crystal	space group	functional	mixing enthalpy with respect to P3m1 AlSiCN and P3m1 InSiCN [meV/atom]
Al2InSi3C3N3	P31m	PBE0	-15.87